Simulation summary

Li incorporated on the Ag sublattice in YRhAuAg (space group Pmmm, No. 47) (1 out of 8) was studied in r2SCAN-L (remark: doubtful: it includes the strain energy of another functional's geometry), where its substitutional energy equals -0.32 eV.
A neutral B interstitial in MgY4Te5 (space group I4/m) (30-atom cell, from the pure elements) was studied in PBEsol, where its defect formation enthalpy ΔHf equals 1.65 eV.